crystal  symmetry  case  method  remark  result
wurtzite ZnO  -  Pd_{Zn}, minimum-energy configuration at every charge state  HSE  not checked against measurements  change in defect formation energy at -1.5% volumetric strain under hydrostatic deformation, charge state 0 73 meV; change in defect formation energy at +1.5% volumetric strain under hydrostatic deformation, charge state 0 -72 meV; change in defect formation energy at -2% biaxial strain in the (001) plane for charge state 0 165 meV; change in defect formation energy at +2% biaxial strain in the (001) plane for charge state 0 -181 meV; ΔE_form (-1% strain, uniaxial stress ∥ [100], q = 0, most stable orientation) 6 meV; ΔE_form (+1% strain, uniaxial stress ∥ [100], q = 0, most stable orientation) -56 meV
single arsenic vacancy near the interface of fully strained In0.5Al0.5As on (001)-oriented In0.5Ga0.5As  -  5.1 Å into the In0.5Al0.5As from interface 1, at a site bonded to 2 Al + 2 In, Fermi level at the VBM of In0.5Ga0.5As, against grey As  HISS  one site in one model; not checked against measurements  formation energy of the defect with charge q = +1 2.82 eV; formation energy of the defect with charge q = 0 3.91 eV; formation energy of the defect with charge q = -1 4.90 eV
ferroelectric LiTaO3  R3c  interstitial Ag, with the pure elements as reservoirs  rev-vdW-DF2 with HSE06 band edges  a lower state may be missing; the guest may have taken a host atom's site; not checked against measurements  defect formation enthalpy with the Fermi energy at midgap 2.23 eV; equilibrium charge state for a mid-gap Fermi level 1 e
Al(N(CH3)2)2(EtCp) adsorbed on Al/Ru-terminated RuAl(110)  -  -  rev-vdW-DF2  this method missed its lab check; an adsorbate's ring lies on the surface, and has nearly left its metal  adsorption energy (negative values indicate binding) -4.19 eV; formation energy taking Al(s), CH4(g), NH3(g) and H2(g) as the reference states 6.13 eV
zinc-blende GaAs  -  Ti_{i}, charge +2, spin 1, about C3v symmetry, nucleus: Ga with 4 As at 2.44 to 2.49 Å, 4.7 Å from the atom with the most spin, mean of 6 alike  HSE  the isotropic part lacks core polarization  smallest-magnitude principal value of the ⁶⁹Ga hyperfine tensor 7.80 MHz; ⁶⁹Ga A-tensor eigenvalue of intermediate magnitude 7.84 MHz; ⁶⁹Ga A-tensor eigenvalue of largest magnitude 9.61 MHz
baddeleyite (ZrO2)  -  Mo_{Zr}, charge -1, spin 3/2, about C1 symmetry, nucleus: O with 3 Zr at 2.09 to 2.16 Å, 2.73 Å from the atom with the most spin  HSE  -  ¹⁷O HFC principal value Aii (lowest in magnitude) -8.95 MHz; ¹⁷O A-tensor eigenvalue of intermediate magnitude -9.19 MHz; ¹⁷O HFC principal value Aii (greatest in magnitude) -14.0 MHz; A_iso^core(¹⁷O) 1.13 MHz
second intermediate in the aqueous cleavage of the Si-Si bond of Si(OH)3-Si(OH)3 (a cluster model of silicon) by water  -  3 further explicit waters, in pure water, associative path; at this point: with the bond broken and a new group on the center  B3LYP-D4/C-PCM  -  Si–Si_LG distance (LG: leaving group) 4.026 angstrom
rhombohedral LaAlO3  R-3c  Si on Al's site next to a vacancy of La, charge -2, atom: O with 1 Si at 1.79 Å, 1 Al at 1.96 Å and 3 La at 2.52 to 2.75 Å, 1.8 Å from the defect  PBEsol ΔSCF on r2SCAN geometries  such values missed their lab check  O 1s core-electron binding energy shift (ΔCEBE) relative to the pristine lattice 0.05 eV
monoclinic HfO2  P21/c  Ba on Hf's site next to interstitial H, net spin 0 μB at charge +1 and 1 μB at charge 0  DD-r2SCAN  one charge is never the lowest (negative U); the host also self-traps holes; such values missed their lab check  vertical excitation energy from the VBM to the defect level, initial charge state +1 5.94 eV
a shorted capacitor of polar (Pca21) ZrO2 (001) between W(110) electrodes  -  8 cation planes thick, bcc W strained to fit the film, abrupt single-domain model, polarization counted from cubic fluorite, with 1/2 N added for each outermost cation at its top interface, polarized toward the top interface  RPBE on r2SCAN+rVV10 geometries  not checked against measurements  electric field in the film perpendicular to the interfaces (positive in the polarisation direction) -0.3 MV/cm
amorphous In-Ga-Zn-O (In:Ga:Zn = 1:1:2)  -  Zn atom (neighbours O at 1.93, 1.94 and 2.18 Å; H at 1.61 Å; nearest metal Ga at 2.93 Å; 1.61 Å from the defect) at two interstitial H from a split H2 (charge 0; as one H on metal and a hydroxyl; the metals nearest to either H are Zn at 1.6 Å, Zn at 2.5 Å, In at 2.6 Å, In at 2.6 Å and In at 2.8 Å)  r²SCAN  not checked against measurements; a learned potential made the glass; with the core hole its sign may differ  initial-state Zn 1s binding energy relative to the average for zinc in the defect-free film 0.06 eV; defect-induced initial-state shift in the Zn 1s binding energy of the same atom -0.65 eV
SiO2(101) (α-cristobalite, 4.9 single silanols/nm²)  -  band of the O-H stretch of weakly hydrogen-bonded OH bonded to Si (the higher in wavenumber of 2 such; 2 modes per cell) at the reacting site before the step Sn-O-H* + HfCl4 → Sn-O-HfCl3* + HCl (earlier: SnCl4 binds at O-H and loses Cl as HCl, then H2O replaces the grafted group's Cl with OH, releasing HCl (three times)), 1.6 nm² surface cell  rev-vdW-DF2  -  average bond length for the stretching mode 0.976 angstrom
wurtzite GaN  -  Li_{Ga}-Li_{i} pair, charge +1, spin 1, about Cs symmetry, nucleus: Li with 3 N at 1.96 to 2.04 Å, 1 Li at 2.09 Å and 4 Ga at 2.43 to 2.63 Å, part of the defect, 1.96 Å from the atom with the most spin  r2SCAN on HSE06 geometries  -  ⁷Li isotropic hyperfine coupling constant 2.43 MHz; anisotropic ⁷Li hyperfine constant b (A∥ = a + 2b) 1.72 MHz; nuclear quadrupole coupling constant of lithium-7 -0.26 MHz; Voronoi atomic spin population ρ 0.024 electrons
hexagonal La2O3  P-3m1  Al on La's site next to Ge on La's site, charge 0, spin 1/2, about C1 symmetry, nucleus: O with 1 Ge at 1.80 Å and 3 La at 2.55 to 2.71 Å, 1.8 Å from the atom with the most spin, mean of 2 alike  HSE  this charge is never the stable one  ¹⁷O hyperfine coupling (Axx + Ayy + Azz)/3 -41.7 MHz; ¹⁷O anisotropic hfi parameter (A∥ − a)/2 -17.2 MHz; e²qQ/h for ¹⁷O -5.28 MHz; electric field gradient asymmetry parameter 0.20; Voronoi atomic spin population ρ 0.101 electrons; local s-channel spin population (PAW-sphere projection) 0.005 electrons
(0001)-oriented β-Si3N4 with 6.0 NH2 and 6.0 NH surface species per nm²  -  band of the scissor of NH2 bonded to Hf and Si (2 modes per cell) at the reacting site after the step N-H* + N-HfCl3* → (N)2HfCl2* + HCl (earlier: HfCl4 binds at N-H and loses Cl as HCl), 1.5 nm² surface cell  rev-vdW-DF2  such values missed their lab check in r2SCAN+rVV10; the product may have lower forms  mean harmonic wavenumber weighted by IR intensity 1511 cm⁻¹
monoclinic HfO2(001) on amorphous SiO2  -  O atom (bonded to 4 Hf at 2.13 to 2.37 Å; 2.1 Å from the defect's centre; 5.2 Å into the monoclinic HfO2 from the interface) at an O vacancy (charge +2; 5.9 Å into the monoclinic HfO2 from the interface) in a stack  r2SCAN ΔSCF on HSE06 geometries  atoms' shifts narrowly missed their lab check; one small model of the interface  O 1s BE shift vs. the mean BE inside defect-free m-HfO2 1.08 eV